Computed values

Calculations on rhombohedral Co1 Ge2 Pd1 Si2 [No. 166] with HSE06 yield a formation energy per atom of -0.20 eV per atom.

With PBEsol, we obtain for Cu2GeS2Te [Imm2] (+2% uniaxial strain along [010], other dimensions held) a lowest optical-branch frequency at the BZ center (negative for an imaginary mode) of 67.61 cm⁻¹.

With PBEsol, we obtain for tetragonal Cu2 Pd1 Sc2 [No. 139] a lowest optical-branch frequency at the BZ center (negative for an imaginary mode) of 114.7 cm⁻¹.

With PET-OMat-S (machine-learned potential), we obtain for hexagonal Cu5 Si1 [No. 189] a formation energy per atom of -0.05 eV per atom.

Calculations on hexagonal Au3 Ba1 Ga2 [No. 191] (on the lattice of BaPd3Ga2) with AM05 yield a DOS near E_F (about ±0.2 eV) of 0.460 states/eV per atom.

With LDA (VWN), we obtain for CaAl2S4 [P-42m] (remark: doubtful) an orientationally averaged effective hole mass (harmonic average) of 1.126 m_e.

Calculations on trigonal As1 Bi1 O6 Sr1 [No. 149] (+2.4% biaxial strain in the (0001) plane, other dimensions held) with r2SCAN yield a lowest optical-branch frequency at the BZ center (negative for an imaginary mode) of 111.1 cm⁻¹.

Calculations on trigonal Cd8 S5 Te3 [No. 156] with EV93 yield an orientationally averaged effective hole mass (harmonic average) of 0.348 m_e.

Calculations on Hf2PbC MAX phase (-0.75% biaxial strain in the (0001) plane) with r2SCAN yield a lowest optical-branch frequency at the BZ center (negative for an imaginary mode) of 44.27 cm⁻¹.

Calculations on tetragonal Si7 Sn1 [No. 115] (-1.2% biaxial strain in the (001) plane) with HSE06 yield a computed E_g^dir of 0.954 eV.

Calculations on rhombohedral Ge3 Si5 [No. 160] with GFN1-xTB (tight binding) yield a volume of 22.8 Å^3/atom.

Calculations on rhombohedral In5 N4 P1 [No. 160] (-1.5% uniaxial strain along [0001]) with PET-OMat-S (machine-learned potential) yield a volume of 17.7 Å^3/atom.